DFT results

Task: estimate the DD-PBE0 on HSE06 geometries result for N on O's site next to interstitial Cu in alpha-quartz SiO2 (P3221) (charge +2, spin 1, about C1 symmetry, nucleus: O with 2 Si at 1.66 to 1.67 Å and 1 Cu at 2.21 Å, 3.33 Å from the atom with the most spin).
Answer: isotropic ¹⁷O hyperfine constant A_iso -14.3 MHz, ¹⁷O dipolar hyperfine coupling T (A∥ = a_iso + 2T) -3.78 MHz, CQ(¹⁷O) 4.70 MHz and spin density integrated over the atom's Voronoi cell 0.035 electrons